With r2SCAN+rVV10 + harmonic transition-state theory on rescaled r2SCAN geometries and vibrations, we obtain for O interstitial migration in intermetallic CoAl (space group Pm-3m) (remark: not checked against measurements; run without spin, though r2SCAN would give the crystal moments; the barrier differs much at the rougher settings that chose the path; most of the impurity would be trapped at vacancies, so a measured diffusivity would be lower) a log10 of the diffusivity in m²/s (100 °C) of -13.6, a log10 of the diffusivity in m²/s (400 °C) of -10.8, a log10 of the diffusivity in m²/s (800 °C) of -9.5, an activation energy of diffusion (Arrhenius slope at 400 °C) of 0.46 eV and a log10 of the diffusion prefactor D0 in m²/s (400 °C) of -7.3.
With PBEsol + harmonic transition-state theory on rescaled r2SCAN geometries and vibrations, we obtain for N interstitial migration in Hf (space group P63/mmc) (direction of lowest diffusivity, approximately isotropic) (remark: the same calculation in r2SCAN missed its lab check on diffusivities) a log10 of the diffusivity in m²/s (100 °C) of -43.6, a log10 of the diffusivity in m²/s (400 °C) of -26.9, a log10 of the diffusivity in m²/s (800 °C) of -19.1, an activation energy of diffusion (Arrhenius slope at 400 °C) of 2.78 eV and a log10 of the diffusion prefactor D0 in m²/s (400 °C) of -6.1.
Calculations on O migration by the interstitial mechanism in Nb (space group Im-3m) with r2SCAN+rVV10 + harmonic transition-state theory on rescaled r2SCAN geometries and vibrations (remark: the same calculation in r2SCAN missed its lab check on diffusivities) yield a log10 of the diffusivity in m²/s (100 °C) of -22.5, a log10 of the diffusivity in m²/s (400 °C) of -15.5, a log10 of the diffusivity in m²/s (800 °C) of -12.3, an activation energy of diffusion (Arrhenius slope at 400 °C) of 1.17 eV and a log10 of the diffusion prefactor D0 in m²/s (400 °C) of -6.8.
Calculations on an additional O atom in a-MoN (averaged over structural models, excluding tunneling) with PBEsol + harmonic transition-state theory on rescaled r2SCAN geometries and vibrations (remark: not checked against measurements; a most stable site has a host atom moved to another place, and a lower one may have been missed; an unconverged hop may be higher; mostly host atoms move at a saddle, so the prefactor is poor; leaves out a cell with no converged saddle; for H in metallic glasses such barriers are mostly above the measured ones; a learned potential made the glass; may be off by several orders of magnitude) yield a log10 of the diffusivity in m²/s (25 °C) of -47.5, a log10 of the diffusivity in m²/s (100 °C) of -39.3 and a log10 of the diffusivity in m²/s (400 °C) of -24.7.
Calculations on O interstitial migration in TaC (tantalum carbide) (space group Fm-3m) with r2SCAN + harmonic transition-state theory (remark: not checked against measurements; most of the impurity would be trapped at vacancies, so a measured diffusivity would be lower) yield a log10 of the diffusivity in m²/s (100 °C) of -19.5, a log10 of the diffusivity in m²/s (400 °C) of -13.8, a log10 of the diffusivity in m²/s (800 °C) of -11.1, an activation energy of diffusion (Arrhenius slope at 400 °C) of 0.95 eV and a log10 of the diffusion prefactor D0 in m²/s (400 °C) of -6.7.
With r2SCAN+rVV10 + harmonic transition-state theory on rescaled r2SCAN geometries and vibrations, we obtain for N interstitial migration in intermetallic AuAl2 (space group Fm-3m) (remark: not checked against measurements) a log10 of the diffusivity in m²/s (100 °C) of -12.1, a log10 of the diffusivity in m²/s (400 °C) of -9.8, a log10 of the diffusivity in m²/s (800 °C) of -8.7, an activation energy of diffusion (Arrhenius slope at 400 °C) of 0.37 eV and a log10 of the diffusion prefactor D0 in m²/s (400 °C) of -7.0.
With RPBE + harmonic transition-state theory on rescaled r2SCAN geometries and vibrations, we obtain for an additional C atom in a-TiSi (averaged over structural models, excluding tunneling) (remark: not checked against measurements; for H in metallic glasses such barriers are mostly above the measured ones; a learned potential made the glass; may be off by several orders of magnitude) a log10 of the diffusivity in m²/s (25 °C) of -41.2, a log10 of the diffusivity in m²/s (100 °C) of -34.2 and a log10 of the diffusivity in m²/s (400 °C) of -21.9.
Calculations on N migration by the interstitial mechanism in TiAl3 (space group I4/mmm) (in the slowest direction, along [001]) with r2SCAN+rVV10 + harmonic transition-state theory on rescaled r2SCAN geometries and vibrations (remark: not checked against measurements) yield a log10 of the diffusivity in m²/s (100 °C) of -29.0, a log10 of the diffusivity in m²/s (400 °C) of -18.3, a log10 of the diffusivity in m²/s (800 °C) of -13.4, an activation energy of diffusion (Arrhenius slope at 400 °C) of 1.77 eV and a log10 of the diffusion prefactor D0 in m²/s (400 °C) of -5.1.
Calculations on O interstitial migration in Ti2AlC (titanium aluminum carbide) (space group P63/mmc) (along [001], the slowest diffusion direction) with r2SCAN+rVV10 + harmonic transition-state theory on rescaled r2SCAN geometries and vibrations (remark: not checked against measurements; one saddle of the network is mostly a move of host atoms, with an assumed prefactor; reaching this path from the most stable site may cost more) yield a log10 of the diffusivity in m²/s (100 °C) of -67.6, a log10 of the diffusivity in m²/s (400 °C) of -40.0, a log10 of the diffusivity in m²/s (800 °C) of -27.2, an activation energy of diffusion (Arrhenius slope at 400 °C) of 4.58 eV and a log10 of the diffusion prefactor D0 in m²/s (400 °C) of -5.7.
With r2SCAN+rVV10 + harmonic transition-state theory on rescaled r2SCAN geometries and vibrations, we obtain for H interstitial migration in NbN (niobium nitride) (space group P-6m2) (direction of most rapid transport [001], excluding tunnelling effects) (remark: not checked against measurements) a log10 of the diffusivity in m²/s (100 °C) of -24.0, a log10 of the diffusivity in m²/s (400 °C) of -15.7, a log10 of the diffusivity in m²/s (800 °C) of -11.7, an activation energy of diffusion (Arrhenius slope at 400 °C) of 1.40 eV and a log10 of the diffusion prefactor D0 in m²/s (400 °C) of -5.2.
Calculations on C migration by the interstitial mechanism in Ni2Al3 (space group P-3m1) (in the slowest direction, along [001]) with r2SCAN+rVV10 + harmonic transition-state theory on rescaled r2SCAN geometries and vibrations (remark: not checked against measurements) yield a log10 of the diffusivity in m²/s (100 °C) of -18.4, a log10 of the diffusivity in m²/s (400 °C) of -12.9, a log10 of the diffusivity in m²/s (800 °C) of -10.3, an activation energy of diffusion (Arrhenius slope at 400 °C) of 0.92 eV and a log10 of the diffusion prefactor D0 in m²/s (400 °C) of -6.0.
Calculations on F interstitial migration in Mo (space group Im-3m) with r2SCAN+rVV10 + harmonic transition-state theory on rescaled r2SCAN geometries and vibrations (remark: not checked against measurements; most of the impurity would be trapped at vacancies, so a measured diffusivity would be lower) yield a log10 of the diffusivity in m²/s (100 °C) of -9.7, a log10 of the diffusivity in m²/s (400 °C) of -8.5, a log10 of the diffusivity in m²/s (800 °C) of -7.9, an activation energy of diffusion (Arrhenius slope at 400 °C) of 0.19 eV and a log10 of the diffusion prefactor D0 in m²/s (400 °C) of -7.0.